Al3V12Ge (#47), neutral vanadium vacancy (Vac(V)) (site 3 of 5), 32 atoms per supercell | DFT-HSE06 | DOS within ~0.4 eV of EF: 0.876 states/eV per atom
NiRh4Sr2Sb3 (#21), platinum substitutional on rhodium (Pt(Rh)) (site 2 of 3), on 1 of 12 sublattice sites | DFT-r2SCAN | DOS within ~0.4 eV of EF: 0.719 states/eV per atom | spin polarisation near the Fermi level: -14.46 % | net spin magnetisation per cell: 3.275 μ_B | max. atomic spin moment ms: 0.836 μ_B
CuCo (#156), iron substitutional on cobalt (Fe(Co)) (site 5 of 7), 14.3% Fe-doped | DFT-r2SCAN | DOS within ~0.4 eV of EF: 0.538 states/eV per atom | spin polarisation near the Fermi level: -47.84 % | net spin magnetisation per cell: 13.26 μ_B | max. atomic spin moment ms: 2.750 μ_B
ordered Hf2.5Zr1.5N (#15), neutral oxygen interstitial defect (O(i)), 40 atoms per supercell | DFT-r2SCAN | DOS within ~0.4 eV of EF: 0.799 states/eV per atom
GaY8Ge3Te4 (#166), silicon substitutional on germanium (Si(Ge)), on 1 of 6 sublattice sites | DFT-r2SCAN | DOS within ~0.4 eV of EF: 0.394 states/eV per atom
C15 Cr2Ti, vanadium substitutional on chromium, on 1 of 16 sublattice sites | DFT (LDA) | DOS within ~0.4 eV of EF: 0.719 states/eV per atom
Rh3Ir3Ti2 (#187), neutral iridium antisite on the rhodium site (Ir(Rh)), 24 atoms per supercell | DFT-HSE06 | DOS within ~0.4 eV of EF: 0.557 states/eV per atom
Fe5Cr3V (#44) | DFT-PBEsol | DOS within ~0.4 eV of EF: 1.134 states/eV per atom | spin polarisation near the Fermi level: 26.98 % | max. atomic spin moment ms: 2.048 μ_B | mixing enthalpy with respect to I4/mmm VCr8 and I4/mmm VFe8: 101.1 meV atom⁻¹
Ca3Ag2Al7 (R-3m), Cd substituting for Ag, 1 in 8 | r2SCAN-L | DOS within ~0.4 eV of EF: 0.380 states/eV per atom
B2 AlNi, tin substitutional on nickel (Sn(Ni)), on 1 of 16 sublattice sites | HSE03 | DOS within ~0.4 eV of EF: 0.277 states/eV per atom
Nb5Te4 (#87), germanium substitutional on niobium (Ge(Nb)) (12-fold site), on 1 of 15 sublattice sites | DFT-r2SCAN (remark: doubtful: the cells may differ in a second way, such as a distortion that only some of them made, so their differences needn't come from the stated change) | DOS within ~0.4 eV of EF: 0.421 states/eV per atom
AlAu2Y3Mg3 (#157) | DFT-HSE06 | DOS within ~0.4 eV of EF: 0.470 states/eV per atom
rock-salt NbC | HSE03 | DOS within ~0.4 eV of EF: 0.330 states/eV per atom
Y2PtCu4Ga3 (P-4m2) | DFT-HSE06 | DOS within ~0.4 eV of EF: 0.431 states/eV per atom
ordered Sn0.125Ge0.875 (#146), neutral germanium vacancy (V(Ge)) (site 2 of 3), 32 atoms per supercell | DFT-PBEsol | DOS within ~0.4 eV of EF: 0.290 states/eV per atom
SnAlZr10Sb4 (#97), cadmium substitutional on antimony (Cd(Sb)), 25% Cd-doped | OFR2 | DOS within ~0.4 eV of EF: 0.847 states/eV per atom